Calculated properties

According to r2SCAN+rVV10, the reaction Si-Si + H2 → Si-H + H-Si of one molecule with one Si-Si bond in H12Si108 model of a-Si:H with 10% H (cleaving one typical 2.44 Å bond, attacked Si 4-fold and leaving Si 4-fold coordinated by Si, angles to the bond at the leaving atom 99°, 107° and 132°) (remark: not checked against measurements; a learned potential made the glass; some cells of the glass have a lower form) has an energy of the molecule beside the bond before it reacts (relative to the free gas and the empty glass) of 0.23 eV.
At the rev-vdW-DF2 on r2SCAN+rVV10 geometries level, the reaction Si-N + HF → Si-F + H-N of one molecule with one Si-N bond in amorphous Si36N22C28H54 (SiCN:H, [H] = 39 at.%) (at one 1.77 Å bond picked for a low transition state, with the attacked Si bonded to 1 H and 3 N, and the leaving N to 1 H and 2 Si at angles of 114° and 126° to the bond) (remark: not checked against measurements; the glass is a bond-switching model) shows an energy of the molecule beside the bond before it reacts (relative to the free gas and the empty glass) of -0.69 eV.
At the PBE0-D3(BJ) on r2SCAN+rVV10 geometries level, the reaction Si-O + NH3 → Si-NH2 + H-O of one molecule with one Si-O bond in normal-density amorphous SiO2 generated by bond switching (for one 1.63 Å Si–O bond chosen for its low-energy transition state, attacked Si coordinated by 4 O, leaving O by 2 Si, Si–O–Si angle 133°) (remark: not checked against measurements; the glass is a bond-switching model; other bonds change too) shows an energy of the molecule beside the bond before it reacts (relative to the free gas and the empty glass) of -0.55 eV.
According to rev-vdW-DF2 on r2SCAN+rVV10 geometries, the reaction P-O + H2 → P-H + H-O of one molecule with one P-O bond in borophosphosilicate glass (Si28B6P4O75, B:P:Si = 3:2:14) (attack on P in one PO4 unit, breaking a representative 1.56 Å bond to the O that bridges 1 P and 1 Si at 147°) (remark: not checked against measurements; the glass is a bond-switching model) has an energy of the molecule beside the bond before it reacts (relative to the free gas and the empty glass) of -0.13 eV.
According to r2SCAN+rVV10, the reaction Si-N + NH3 → Si-NH2 + H-N of one molecule with one Si-N bond in amorphous SiOCN (hydrogen content 11 at.%, cell composition Si40O40N18C10H14) (one typical site, d(Si–N) = 1.77 Å, ∠Si–N–Si = 107° and 122° to this bond, attacked Si coordination 1 O + 2 N + 1 C, leaving N coordination 3 Si) (remark: not checked against measurements; the glass is a bond-switching model; other bonds change too) has an energy of the molecule beside the bond before it reacts (relative to the free gas and the empty glass) of 1.53 eV.
According to r2SCAN on r2SCAN+rVV10 geometries, the reaction Si-C + HF → Si-F + H-C of one molecule with one Si-C bond in amorphous hydrogenated silicon carbide (a-SiC:H) containing 42 at.% hydrogen (Si40C44H60 model) (for cleavage of one typical Si–C bond of length 1.89 Å, Si center bound to 4 C, departing C bound to 2 H and 2 Si, angles at C of 105°, 107° and 115° to the bond) (remark: not checked against measurements; the glass is a bond-switching model) has an energy of the molecule beside the bond before it reacts (relative to the free gas and the empty glass) of -0.17 eV.
At the rev-vdW-DF2 on r2SCAN+rVV10 geometries level, the reaction Si-F + H2O → Si-OH + HF of one molecule with one Si-F bond in F-doped silicon oxide (SiOF) with 7 at.% F (amorphous Si36F8O68 model) (for one representative 1.58 Å bond, attacked Si with Si–F 1.58 Å and Si–O 1.60, 1.62 and 1.62 Å, leaving F bonded to 1 Si) (remark: not checked against measurements; the glass is a bond-switching model) shows an energy of the molecule beside the bond before it reacts (relative to the free gas and the empty glass) of -0.39 eV.
At the PBE0-D3(BJ) on r2SCAN+rVV10 geometries level, the reaction Si-O + HF → Si-F + H-O of one molecule with one Si-O bond in amorphous Si2N2O (at one 1.64 Å bond picked as typical, with the attacked Si bonded to 1 O and 3 N, and the leaving O to 2 Si at an angle of 122° to the bond) (remark: not checked against measurements; a learned potential made the glass) shows an energy of the molecule beside the bond before it reacts (relative to the free gas and the empty glass) of 0.09 eV.
At the r2SCAN+rVV10 level, the reaction Si-O + HCl → Si-Cl + H-O of one molecule with one Si-O bond in p-OSG (SiCOH) with 2 CH3 per 3 Si (cell composition Si27C18O45H54) (one site picked for a low-lying TS, d(Si–O) = 1.63 Å, ∠Si–O–Si = 144°, attacked Si bound to 3 O + 1 C, leaving O to 2 Si) (remark: not checked against measurements; the glass is a bond-switching model) shows an energy of the molecule beside the bond before it reacts (relative to the free gas and the empty glass) of -0.34 eV.
At the PBE0-D3(BJ) on r2SCAN+rVV10 geometries level, the reaction Si-O + HBr → Si-Br + H-O of one molecule with one Si-O bond in organosilicate glass (SiCOH) with CH2 as a quarter of its bridges (modelled as Si32C16O48H32) (at one 1.63 Å bond picked for a low transition state, with the attacked Si bonded to 3 O and 1 C, and the leaving O to 2 Si at an angle of 130° to the bond) (remark: not checked against measurements; the glass is a bond-switching model) shows an energy of the molecule beside the bond before it reacts (relative to the free gas and the empty glass) of -0.29 eV.
At the rev-vdW-DF2 on r2SCAN+rVV10 geometries level, the reaction Al-O + HBr → Al-Br + H-O of one molecule with one Al-O bond in vitreous Al2O3 (scission of a representative 1.74 Å bond, with 4 O around the attacked aluminum and 3 Al around the leaving oxygen, whose other bonds lie 114° and 116° from it) (remark: not checked against measurements; a learned potential made the glass; other bonds change too; the search is unsure in glasses with a metal) shows an energy of the molecule beside the bond before it reacts (relative to the free gas and the empty glass) of 1.73 eV.
At the rev-vdW-DF2 on r2SCAN+rVV10 geometries level, the reaction Si-N + CH3OH → Si-OCH3 + H-N of one molecule with one Si-N bond in hydrogenated amorphous silicon nitride (SiN:H) with 20% H (modelled as Si44N62H26) (at one 1.79 Å bond picked for a low transition state, with the attacked Si bonded to 1 H and 3 N, and the leaving N to 1 H and 2 Si at angles of 119° and 126° to the bond) (remark: not checked against measurements; the glass is a bond-switching model; includes a lasting rearrangement of the glass) shows an energy of the molecule beside the bond before it reacts (relative to the free gas and the empty glass) of -0.13 eV.
According to r2SCAN on r2SCAN+rVV10 geometries, the reaction Si-O + H2 → Si-H + H-O of one molecule with one Si-O bond in hydrogen-free silicon oxycarbide glass with 9 atomic percent carbon (simulated as Si42C10O64) (r(Si–O) = 1.68 Å, θ(Si–O–Si) = 125°, one bond selected for low E_product, attacked Si CN = 3 (O) + 1 (C), leaving O CN = 2 (Si)) (remark: not checked against measurements; the glass is a bond-switching model) has an energy of the molecule beside the bond before it reacts (relative to the free gas and the empty glass) of -0.04 eV.
According to r2SCAN+rVV10, the reaction Hf-O + H2 → Hf-H + H-O of one molecule with one Hf-O bond in vitreous HfSiO4 (scission of a representative 2.06 Å bond, with 6 O around the attacked hafnium and 3 Hf around the leaving oxygen, whose other bonds lie 111° and 115° from it) (remark: not checked against measurements; a learned potential made the glass; the search is unsure in glasses with a metal) has an energy of the molecule beside the bond before it reacts (relative to the free gas and the empty glass) of -0.03 eV.
According to r2SCAN+rVV10, the reaction Si-O + NH3 → Si-NH2 + H-O of one molecule with one Si-O bond in amorphous SiOₓ with x = 1.75 (modelled as Si40O70) (at one 1.63 Å bond picked for a low transition state, with the attacked Si bonded to 4 O, and the leaving O to 2 Si at an angle of 137° to the bond) (remark: not checked against measurements; the glass is a bond-switching model) has an energy of the molecule beside the bond before it reacts (relative to the free gas and the empty glass) of -0.62 eV.
At the r2SCAN+rVV10 level, the reaction Si-O + HF → Si-F + H-O of one molecule with one Si-O bond in methyl-terminated OSG (SiCOH) with Me/Si = 1.0 (Si22C22O33H66 cell) (one site picked for a low-lying TS, d(Si–O) = 1.64 Å, ∠Si–O–Si = 137°, attacked Si bound to 2 O + 2 C, leaving O to 2 Si) (remark: not checked against measurements; the glass is a bond-switching model) shows an energy of the molecule beside the bond before it reacts (relative to the free gas and the empty glass) of -0.51 eV.
According to r2SCAN on r2SCAN+rVV10 geometries, the reaction Si-C + HF → Si-F + H-C of one molecule with one Si-C bond in amorphous SiBCN with 8% H (modelled as Si28B24N54C8H10) (at one 1.82 Å bond picked for a low transition state, with the attacked Si bonded to 3 N and 1 C, and the leaving C to 1 B and 2 Si at angles of 106° and 133° to the bond) (remark: not checked against measurements; the glass is a bond-switching model; other bonds change too; this glass's gap and easiest reactions may be those of defects; counted from a lower form of the glass) has an energy of the molecule beside the bond before it reacts (relative to the free gas and the empty glass) of -0.63 eV.
According to PBE0-D3(BJ) on r2SCAN+rVV10 geometries, the reaction Si-N + H2O → Si-OH + H-N of one molecule with one Si-N bond in vitreous Si4O5N2 (one representative scissile bond of 1.73 Å making angles of 107° and 129° at N, first shells: 2 O and 2 N around the attacked Si, 3 Si around the leaving N) (remark: not checked against measurements; a learned potential made the glass; other bonds change too) has an energy of the molecule beside the bond before it reacts (relative to the free gas and the empty glass) of -0.57 eV.
According to PBE0-D3(BJ) on r2SCAN+rVV10 geometries, the reaction Si-OH + H2O → Si-OH + H2O of one molecule with one Si-OH bond in amorphous Si36O75H6 cell representing SiO2 with one OH per six silicon atoms (local environment of one typical 1.62 Å bond: 4 O around the attacked Si, 1 H and 1 Si on the leaving O, whose remaining bond makes 118° with that bond) (remark: not checked against measurements; the glass is a bond-switching model) has an energy of the molecule beside the bond before it reacts (relative to the free gas and the empty glass) of -0.46 eV.
At the r2SCAN+rVV10 level, the reaction Si-O + H2O → Si-OH + H-O of one molecule with one Si-O bond in borosilicate glass with an atomic ratio B:Si = 4:15 (modeled as Si30B8O72) (for one 1.62 Å Si–O bond chosen for its low-energy transition state, attacked Si coordinated by 4 O, leaving O by 2 Si, Si–O–Si angle 149°) (remark: not checked against measurements; the glass is a bond-switching model) shows an energy of the molecule beside the bond before it reacts (relative to the free gas and the empty glass) of -0.23 eV.
According to r2SCAN+rVV10, the reaction Si-N + NH3 → Si-NH2 + H-N of one molecule with one Si-N bond in amorphous Hf2Si2O5N2 (at one 1.78 Å bond picked for a low transition state and for a low product, with the attacked Si bonded to 3 O and 1 N, and the leaving N to 3 Si at angles of 116° and 120° to the bond) (remark: not checked against measurements; a learned potential made the glass; the search is unsure in glasses with a metal) has an energy of the molecule beside the bond before it reacts (relative to the free gas and the empty glass) of -0.17 eV.
At the r2SCAN on r2SCAN+rVV10 geometries level, the reaction Hf-O + NH3 → Hf-NH2 + H-O of one molecule with one Hf-O bond in vitreous HfO2 (at one representative 2.2 Å Hf–O bond, attacked Hf coordinated by 6 O, leaving O by 4 Hf at 99°, 102° and 105° to that bond) (remark: not checked against measurements; a learned potential made the glass; other bonds change too; the search is unsure in glasses with a metal) shows an energy of the molecule beside the bond before it reacts (relative to the free gas and the empty glass) of -0.21 eV.
At the r2SCAN on r2SCAN+rVV10 geometries level, the reaction Mg-O + H2O → Mg-OH + H-O of one molecule with one Mg-O bond in vitreous MgSiO3 (at one 1.91 Å bond chosen for a low-lying TS, where the attacked Mg has 5 O neighbors and the leaving O has 1 Si and 2 Mg, at 88° and 170° to the bond) (remark: not checked against measurements; a learned potential made the glass; other bonds change too; the search is unsure in glasses with a metal) shows an energy of the molecule beside the bond before it reacts (relative to the free gas and the empty glass) of -1.23 eV.